{"compound": "bare Cu(111)", "system": "(cyclopentadienyl)tris(dimethylamido)hafnium adsorbed on a full inhibitor layer of ethanol (bound by EtOH → C2H5O* + ½ H2; 4.7 per nm²), 1.48 nm² cell", "method": "optB88-vdW//r2SCAN+rVV10", "remark": "not checked against measurements", "energy change on adsorption of the intact molecule (negative if bound) [eV]": -0.78}
{"compound": "gaseous Ta(NEt)H3", "system": "name: (ethylimido)trihydridotantalum", "method": "binary-encounter-Bethe (BEB) theory on Hartree-Fock orbitals with an ωB97M-V threshold", "remark": "not checked against measurements; Hartree-Fock's electronic state may differ from DFT's", "peak electron-impact total ionization cross section (TICS) [Å²]": 13.5, "electron energy at the ionization cross section maximum [eV]": 70}